DFT results

IrCo3Ag [No. 160]
functional: r2SCAN
V/N: 13.1 Å³ per atom

Mn4NiC2As [No. 187]
functional: r2SCAN
V/N: 11.1 Å³ per atom

BaPtIrSi2 [No. 119]
functional: MACE-MPA-0 (machine-learned potential)
remark: doubtful: it relaxed to a cell whose proportions differ from the given one's by over 8%
V/N: 21.4 Å³ per atom

ζ-MnZn13
functional: PBEsol
V/N: 13.9 Å³ per atom

BaPd2O3 [No. 65]
functional: PBEsol
V/N: 15.8 Å³ per atom

Mg2ZrCu [I4/mmm]
functional: EAM (force field)
V/N: 18.9 Å³ per atom

Pb6S5 [No. 12]
functional: r2SCAN
V/N: 27.8 Å³ per atom

NbSi [No. 65]
functional: PBEsol
V/N: 15.4 Å³ per atom

GaAl2Te3 [No. 12]
functional: r2SCAN+D3(BJ)
V/N: 31.1 Å³ per atom

Ag2CuAl5 [Cmmm], -0.75% biaxial strain in the (010) plane
functional: PET-MAD-S 1.6 (machine-learned potential)
V/N: 15.4 Å³ per atom

CrBiTe2 [No. 166]
functional: PET-OMat-S (machine-learned potential)
V/N: 30.3 Å³ per atom

Mg5Ru4In [P4/mmm]
functional: PET-OMat-S (machine-learned potential)
V/N: 16.9 Å³ per atom